{"formula": "GeSi5", "sg": "Cmc2_1", "xc": "HSE06@PBE", "calculated min. direct gap [eV]": 1.065}
{"formula": "MnIr2NiAl4", "sg": "Cmmm", "xc": "RPBE", "net magnetic moment μ [μB/atom]": 0.14}
{"formula": "Mg7ZnO8", "sg": "P2/m", "case": "+3% biaxial strain in the (010) plane", "xc": "PBE", "E(ε) − E(0) [meV per atom]": 17.67, "average in-plane stress (tensile positive) [GPa]": 9.632}
{"formula": "NaBaNbBiO6", "sg": "F-43m", "case": "at a pressure of 4 GPa", "xc": "r2SCAN", "lattice parameter along the a axis [Å]": 8.296, "density ρ [g/cm³]": 6.493, "mean nearest-neighbour distance [Å]": 2.182, "distance from barium to the closest atom in its first coordination shell [Å]": 2.935, "longest Ba–neighbour distance in the first coordination sphere [Å]": 2.935, "volume change [%]": -2.623}
{"formula": "CaAl2HfO6", "sg": "R32", "xc": "r2SCAN+rVV10", "atomic volume [A^3/atom]": 9.7}
{"formula": "Al2InGa3Sb6", "sg": "P31m", "case": "(0001)-plane biaxial strain: +2.4%, cell clamped out of plane", "xc": "PBEsol", "mean nearest-neighbour distance [Å]": 2.705, "distance from antimony to the closest atom in its first coordination shell [Å]": 2.683, "longest Sb–neighbour distance in the first coordination sphere [Å]": 2.844}
{"formula": "Mn2NH", "sg": "R-3m", "xc": "HSEsol", "largest local spin magnetic moment μ_spin [μ_B]": 2.921}
{"formula": "MgCd2HgSe4", "sg": "Pmm2", "case": "-3% uniaxial strain parallel to [010]", "xc": "PBEsol", "calculated band gap [eV]": 0.36}